| formula | symmetry | theory | result |
|---|---|---|---|
| IrP2 | P21/c | r²SCAN | elastic tensor component C44 127 GPa; elastic tensor component C55 121 GPa; elastic tensor component C66 144 GPa; elastic tensor component C15 19.1 GPa; elastic tensor component C25 -22.2 GPa; elastic tensor component C35 -35.5 GPa |
| Ti3V2N4 | C2/m | r²SCAN | elastic tensor component C46 -29.8 GPa |